crystal; theory; remark; result
pseudomorphic gold on silver (111); rev-vdW-DF2; the same calculation in r2SCAN+rVV10 missed its lab check on wetting; "energy per atom to add monolayer 1 from the unstrained bulk metal (negative if it wets) -0.13 eV; energy per atom to add monolayer 2 from the unstrained bulk metal 0.04 eV; energy per atom to add monolayer 3 from the unstrained bulk metal 0.04 eV; change in surface energy from the first monolayer, against the bulk metal -0.29 J/m²; binding energy per atom of the first monolayer against free atoms (positive if bound) 3.50 eV; energy per atom to bury the first monolayer under the substrate's top layer 0.04 eV"
pseudomorphic ruthenium on rhenium (0001); r2SCAN+rVV10; this method missed its lab check on wetting; "energy per atom to add monolayer 1 from the unstrained bulk metal (negative if it wets) -0.33 eV; energy per atom to add monolayer 2 from the unstrained bulk metal 0.31 eV; energy per atom to add monolayer 3 from the unstrained bulk metal 0.01 eV; change in surface energy from the first monolayer, against the bulk metal -0.80 J/m²; binding energy per atom of the first monolayer against free atoms (positive if bound) 7.00 eV; energy per atom to bury the first monolayer under the substrate's top layer 0.30 eV"
pseudomorphic Au on Ir(111); PBEsol; the same calculation in r2SCAN+rVV10 missed its lab check on wetting; "energy per atom to add monolayer 1 from the unstrained bulk metal (negative if it wets) -0.30 eV; energy per atom to add monolayer 2 from the unstrained bulk metal 0.03 eV; energy per atom to add monolayer 3 from the unstrained bulk metal 0.10 eV; change in surface energy from the first monolayer, against the bulk metal -0.75 J/m²; binding energy per atom of the first monolayer against free atoms (positive if bound) 4.03 eV; energy per atom to bury the first monolayer under the substrate's top layer 1.11 eV"
pseudomorphic gold on osmium (0001); PBEsol; the same calculation in r2SCAN+rVV10 missed its lab check on wetting; "energy per atom to add monolayer 1 from the unstrained bulk metal (negative if it wets) -0.47 eV; energy per atom to add monolayer 2 from the unstrained bulk metal -0.02 eV; energy per atom to add monolayer 3 from the unstrained bulk metal 0.06 eV; change in surface energy from the first monolayer, against the bulk metal -1.17 J/m²; binding energy per atom of the first monolayer against free atoms (positive if bound) 4.20 eV; energy per atom to bury the first monolayer under the substrate's top layer 1.78 eV"
pseudomorphic palladium on silver (110); rev-vdW-DF2; the same calculation in r2SCAN+rVV10 missed its lab check on wetting; "energy per atom to add monolayer 1 from the unstrained bulk metal (negative if it wets) 0.31 eV; energy per atom to add monolayer 2 from the unstrained bulk metal 0.16 eV; energy per atom to add monolayer 3 from the unstrained bulk metal 0.08 eV; change in surface energy from the first monolayer, against the bulk metal 0.41 J/m²; binding energy per atom of the first monolayer against free atoms (positive if bound) 3.72 eV; energy per atom to bury the first monolayer under the substrate's top layer -0.37 eV"
pseudomorphic nickel on rhodium (100); rev-vdW-DF2; the same calculation in r2SCAN+rVV10 missed its lab check on wetting; "energy per atom to add monolayer 1 from the unstrained bulk metal (negative if it wets) -0.05 eV; energy per atom to add monolayer 2 from the unstrained bulk metal 0.11 eV; energy per atom to add monolayer 3 from the unstrained bulk metal 0.08 eV; change in surface energy from the first monolayer, against the bulk metal -0.10 J/m²; energy per atom to bury the first monolayer under the substrate's top layer 0.18 eV"
pseudomorphic palladium on platinum (100); r2SCAN+rVV10; "this method missed its lab check on wetting; this method wrongly makes the bulk metal magnetic"; "energy per atom to add monolayer 1 from the unstrained bulk metal (negative if it wets) -0.20 eV; energy per atom to add monolayer 2 from the unstrained bulk metal -0.01 eV; energy per atom to add monolayer 3 from the unstrained bulk metal 0.01 eV; change in surface energy from the first monolayer, against the bulk metal -0.42 J/m²"
coherent epitaxial Mo layer on the clean θ-TaN(0001) surface with Ta as the outermost substrate layer; PBEsol; the same calculation in r2SCAN+rVV10 missed its lab check on wetting; "energy per atom to add monolayer 1 from the unstrained bulk metal (negative if it wets) 0.25 eV; energy per atom to add monolayer 2 from the unstrained bulk metal 0.13 eV; energy per atom to add monolayer 3 from the unstrained bulk metal 0.34 eV; change in surface energy from the first monolayer, against the bulk metal 0.53 J/m²; binding energy per atom of the first monolayer against free atoms (positive if bound) 6.87 eV"
pseudomorphic osmium on platinum (111); RPBE; the same calculation in r2SCAN+rVV10 missed its lab check on wetting; "energy per atom to add monolayer 1 from the unstrained bulk metal (negative if it wets) 0.97 eV; energy per atom to add monolayer 2 from the unstrained bulk metal -0.23 eV; energy per atom to add monolayer 3 from the unstrained bulk metal 0.00 eV; change in surface energy from the first monolayer, against the bulk metal 2.25 J/m²; binding energy per atom of the first monolayer against free atoms (positive if bound) 6.63 eV; energy per atom to bury the first monolayer under the substrate's top layer -0.69 eV"
pseudomorphic aluminum on molybdenum (110); PBEsol; the same calculation in r2SCAN+rVV10 missed its lab check on wetting; "energy per atom to add monolayer 1 from the unstrained bulk metal (negative if it wets) -0.82 eV; energy per atom to add monolayer 2 from the unstrained bulk metal -0.15 eV; change in surface energy from the first monolayer, against the bulk metal -1.90 J/m²; binding energy per atom of the first monolayer against free atoms (positive if bound) 4.63 eV; energy per atom to bury the first monolayer under the substrate's top layer 0.80 eV"
pseudomorphic ruthenium on osmium (0001); r2SCAN+rVV10; this method missed its lab check on wetting; "energy per atom to add monolayer 1 from the unstrained bulk metal (negative if it wets) -0.17 eV; energy per atom to add monolayer 2 from the unstrained bulk metal 0.03 eV; energy per atom to add monolayer 3 from the unstrained bulk metal -0.02 eV; change in surface energy from the first monolayer, against the bulk metal -0.41 J/m²; binding energy per atom of the first monolayer against free atoms (positive if bound) 6.84 eV; energy per atom to bury the first monolayer under the substrate's top layer 0.17 eV"
pseudomorphic Co overlayer on clean cubic TaN(100); RPBE; "the same calculation in r2SCAN+rVV10 missed its lab check on wetting; depends on the slab's thickness, as the crystal is unstable; includes a change of the substrate itself; a soft, vacancy-free slab, unlike the real crystal; the slab's layers can slide, which moves energies by 0.2 eV"; "energy per atom to add monolayer 1 from the unstrained bulk metal (negative if it wets) 0.74 eV; energy per atom to add monolayer 2 from the unstrained bulk metal -0.12 eV; change in surface energy from the first monolayer, against the bulk metal 1.23 J/m²; binding energy per atom of the first monolayer against free atoms (positive if bound) 3.62 eV"
pseudomorphic tungsten on gold (110); r2SCAN+rVV10; this method missed its lab check on wetting; "energy per atom to add monolayer 1 from the unstrained bulk metal (negative if it wets) 2.94 eV; energy per atom to add monolayer 2 from the unstrained bulk metal 0.04 eV; energy per atom to add monolayer 3 from the unstrained bulk metal 0.00 eV; change in surface energy from the first monolayer, against the bulk metal 3.97 J/m²; binding energy per atom of the first monolayer against free atoms (positive if bound) 5.41 eV; energy per atom to bury the first monolayer under the substrate's top layer -1.13 eV"
pseudomorphic Au on clean W-terminated WC(0001); RPBE; the same calculation in r2SCAN+rVV10 missed its lab check on wetting; "energy per atom to add monolayer 1 from the unstrained bulk metal (negative if it wets) -0.67 eV; energy per atom to add monolayer 2 from the unstrained bulk metal -0.12 eV; energy per atom to add monolayer 3 from the unstrained bulk metal -0.07 eV; change in surface energy from the first monolayer, against the bulk metal -1.48 J/m²; binding energy per atom of the first monolayer against free atoms (positive if bound) 3.13 eV"
pseudomorphic Ag on Nb(100); rev-vdW-DF2; the same calculation in r2SCAN+rVV10 missed its lab check on wetting; "energy per atom to add monolayer 1 from the unstrained bulk metal (negative if it wets) -0.48 eV; energy per atom to add monolayer 2 from the unstrained bulk metal -0.12 eV; energy per atom to add monolayer 3 from the unstrained bulk metal 0.05 eV; change in surface energy from the first monolayer, against the bulk metal -0.71 J/m²; binding energy per atom of the first monolayer against free atoms (positive if bound) 3.24 eV; energy per atom to bury the first monolayer under the substrate's top layer 1.92 eV"
pseudomorphic niobium on platinum (110); RPBE; "the same calculation in r2SCAN+rVV10 missed its lab check on wetting; the program warned about an electronic state"; "energy per atom to add monolayer 1 from the unstrained bulk metal (negative if it wets) -0.77 eV; energy per atom to add monolayer 2 from the unstrained bulk metal 0.31 eV; energy per atom to add monolayer 3 from the unstrained bulk metal 0.05 eV; change in surface energy from the first monolayer, against the bulk metal -1.10 J/m²; binding energy per atom of the first monolayer against free atoms (positive if bound) 7.16 eV; energy per atom to bury the first monolayer under the substrate's top layer -1.16 eV"
pseudomorphic magnesium on hafnium (0001); RPBE; "the same calculation in r2SCAN+rVV10 missed its lab check on wetting; the slab's magnetism may be an artefact"; "energy per atom to add monolayer 1 from the unstrained bulk metal (negative if it wets) -0.40 eV; energy per atom to add monolayer 2 from the unstrained bulk metal -0.11 eV; energy per atom to add monolayer 3 from the unstrained bulk metal -0.05 eV; change in surface energy from the first monolayer, against the bulk metal -0.71 J/m²; binding energy per atom of the first monolayer against free atoms (positive if bound) 1.73 eV; energy per atom to bury the first monolayer under the substrate's top layer 0.82 eV"
pseudomorphic nickel on platinum (111); PBEsol; the same calculation in r2SCAN+rVV10 missed its lab check on wetting; "energy per atom to add monolayer 1 from the unstrained bulk metal (negative if it wets) 0.37 eV; energy per atom to add monolayer 2 from the unstrained bulk metal 0.20 eV; energy per atom to add monolayer 3 from the unstrained bulk metal 0.35 eV; change in surface energy from the first monolayer, against the bulk metal 0.89 J/m²; binding energy per atom of the first monolayer against free atoms (positive if bound) 5.09 eV; energy per atom to bury the first monolayer under the substrate's top layer -0.59 eV"
pseudomorphic zinc on vanadium (100); r2SCAN+rVV10; "this method missed its lab check on wetting; the slab's magnetism may be an artefact"; "energy per atom to add monolayer 1 from the unstrained bulk metal (negative if it wets) -0.70 eV; energy per atom to add monolayer 2 from the unstrained bulk metal -0.10 eV; energy per atom to add monolayer 3 from the unstrained bulk metal 0.08 eV; change in surface energy from the first monolayer, against the bulk metal -1.26 J/m²; binding energy per atom of the first monolayer against free atoms (positive if bound) 2.38 eV; energy per atom to bury the first monolayer under the substrate's top layer 0.81 eV"
pseudomorphic molybdenum on tungsten (100); PBEsol; the same calculation in r2SCAN+rVV10 missed its lab check on wetting; "energy per atom to add monolayer 1 from the unstrained bulk metal (negative if it wets) -0.47 eV; energy per atom to add monolayer 2 from the unstrained bulk metal -0.01 eV; energy per atom to add monolayer 3 from the unstrained bulk metal -0.02 eV; change in surface energy from the first monolayer, against the bulk metal -0.75 J/m²; binding energy per atom of the first monolayer against free atoms (positive if bound) 7.59 eV; energy per atom to bury the first monolayer under the substrate's top layer 0.43 eV"
pseudomorphic rhenium on rhodium (111); PBEsol; the same calculation in r2SCAN+rVV10 missed its lab check on wetting; "energy per atom to add monolayer 1 from the unstrained bulk metal (negative if it wets) 0.20 eV; energy per atom to add monolayer 2 from the unstrained bulk metal -0.06 eV; energy per atom to add monolayer 3 from the unstrained bulk metal -0.01 eV; change in surface energy from the first monolayer, against the bulk metal 0.53 J/m²; binding energy per atom of the first monolayer against free atoms (positive if bound) 8.58 eV; energy per atom to bury the first monolayer under the substrate's top layer -0.70 eV"
pseudomorphic Co on clean W-terminated WC(0001); RPBE; the same calculation in r2SCAN+rVV10 missed its lab check on wetting; "energy per atom to add monolayer 1 from the unstrained bulk metal (negative if it wets) -0.01 eV; energy per atom to add monolayer 2 from the unstrained bulk metal 0.30 eV; energy per atom to add monolayer 3 from the unstrained bulk metal 0.35 eV; change in surface energy from the first monolayer, against the bulk metal -0.02 J/m²; binding energy per atom of the first monolayer against free atoms (positive if bound) 4.36 eV"
pseudomorphic rhenium on gold (110); PBEsol; "the same calculation in r2SCAN+rVV10 missed its lab check on wetting; includes a change of the substrate itself; a form with a torn or sheared substrate is lower"; "energy per atom to add monolayer 1 from the unstrained bulk metal (negative if it wets) 3.11 eV; energy per atom to add monolayer 2 from the unstrained bulk metal -0.34 eV; change in surface energy from the first monolayer, against the bulk metal 4.22 J/m²; binding energy per atom of the first monolayer against free atoms (positive if bound) 5.68 eV; energy per atom to bury the first monolayer under the substrate's top layer -0.99 eV"
pseudomorphic platinum on iridium (110); PBEsol; the same calculation in r2SCAN+rVV10 missed its lab check on wetting; "energy per atom to add monolayer 1 from the unstrained bulk metal (negative if it wets) -0.55 eV; energy per atom to add monolayer 2 from the unstrained bulk metal -0.11 eV; energy per atom to add monolayer 3 from the unstrained bulk metal 0.10 eV; change in surface energy from the first monolayer, against the bulk metal -0.85 J/m²; energy per atom to bury the first monolayer under the substrate's top layer 0.77 eV"
pseudomorphic nickel on aluminum (100); r2SCAN+rVV10; this method missed its lab check on wetting; "energy per atom to add monolayer 1 from the unstrained bulk metal (negative if it wets) -0.08 eV; energy per atom to add monolayer 2 from the unstrained bulk metal 0.44 eV; energy per atom to add monolayer 3 from the unstrained bulk metal 0.02 eV; change in surface energy from the first monolayer, against the bulk metal -0.15 J/m²; binding energy per atom of the first monolayer against free atoms (positive if bound) 4.93 eV; energy per atom to bury the first monolayer under the substrate's top layer -1.01 eV"
pseudomorphic zinc on palladium (110); rev-vdW-DF2; the same calculation in r2SCAN+rVV10 missed its lab check on wetting; "energy per atom to add monolayer 1 from the unstrained bulk metal (negative if it wets) -1.49 eV; energy per atom to add monolayer 2 from the unstrained bulk metal 0.07 eV; energy per atom to add monolayer 3 from the unstrained bulk metal -0.15 eV; change in surface energy from the first monolayer, against the bulk metal -2.20 J/m²; binding energy per atom of the first monolayer against free atoms (positive if bound) 2.59 eV; energy per atom to bury the first monolayer under the substrate's top layer 0.17 eV"
pseudomorphic zinc on aluminum (100); r2SCAN+rVV10; this method missed its lab check on wetting; "energy per atom to add monolayer 1 from the unstrained bulk metal (negative if it wets) 0.06 eV; energy per atom to add monolayer 2 from the unstrained bulk metal 0.06 eV; energy per atom to add monolayer 3 from the unstrained bulk metal 0.02 eV; change in surface energy from the first monolayer, against the bulk metal 0.11 J/m²; binding energy per atom of the first monolayer against free atoms (positive if bound) 1.63 eV; energy per atom to bury the first monolayer under the substrate's top layer 0.04 eV"
pseudomorphic molybdenum on palladium (111); PBEsol; the same calculation in r2SCAN+rVV10 missed its lab check on wetting; "energy per atom to add monolayer 1 from the unstrained bulk metal (negative if it wets) 0.50 eV; energy per atom to add monolayer 2 from the unstrained bulk metal 0.24 eV; energy per atom to add monolayer 3 from the unstrained bulk metal 0.34 eV; change in surface energy from the first monolayer, against the bulk metal 1.22 J/m²; binding energy per atom of the first monolayer against free atoms (positive if bound) 6.62 eV; energy per atom to bury the first monolayer under the substrate's top layer -0.86 eV"
pseudomorphic copper on tungsten (100); PBEsol; the same calculation in r2SCAN+rVV10 missed its lab check on wetting; "energy per atom to add monolayer 1 from the unstrained bulk metal (negative if it wets) -0.51 eV; energy per atom to add monolayer 2 from the unstrained bulk metal -0.22 eV; energy per atom to add monolayer 3 from the unstrained bulk metal 0.24 eV; change in surface energy from the first monolayer, against the bulk metal -0.82 J/m²; binding energy per atom of the first monolayer against free atoms (positive if bound) 4.58 eV; energy per atom to bury the first monolayer under the substrate's top layer 1.59 eV"
pseudomorphic rhenium on molybdenum (100); RPBE; the same calculation in r2SCAN+rVV10 missed its lab check on wetting; "energy per atom to add monolayer 1 from the unstrained bulk metal (negative if it wets) 0.10 eV; energy per atom to add monolayer 2 from the unstrained bulk metal 0.22 eV; energy per atom to add monolayer 3 from the unstrained bulk metal 0.30 eV; change in surface energy from the first monolayer, against the bulk metal 0.16 J/m²; binding energy per atom of the first monolayer against free atoms (positive if bound) 6.95 eV; energy per atom to bury the first monolayer under the substrate's top layer -0.11 eV"